Task: estimate the r²SCAN result for TaRu$_{3}$Si$_{2}$ [No. 123].
Answer: unscreened plasma energy of the conduction electrons 5.72 eV, lowest principal unscreened plasma frequency 3.05 eV, fraction of incident sunlight absorbed by an opaque specimen 45 %, visible transmittance T$_{vis}$ at a film thickness of 10 nm 25 %, spectral extent of optical hyperbolicity 0.27 eV and average imaginary part of the interband relative permittivity (800–2500 nm) 16

Q: What does r²SCAN give for La$_{8}$AgAl$_{2}$ [No. 71]?
A: The ε″ (interband, 3 eV) is 8.7 and the ε″ (interband, 5 eV) is 4.6.

Task: estimate the GW (G0W0@r2SCAN) result for TeSe [No. 1].
Answer: theoretical E$_{gap}$ 0.97 eV
As measured, Se0.5Te0.5 (alloy, P3121) has an optical gap of 0.75 eV (approximate, nominal composition, optical absorption).

Q: What does r²SCAN give for ScRh2Cu [P4/mmm]?
A: The unscreened plasma energy of the conduction electrons is 5.15 eV, the lowest principal unscreened plasma frequency is 4.65 eV, the energy of the lowest plasmon mode is 9.74 eV, the fraction of incident sunlight absorbed by an opaque specimen is 39 %, the visible transmittance T$_{vis}$ at a film thickness of 10 nm is 17 % and the spectral extent of optical hyperbolicity is 0.00 eV.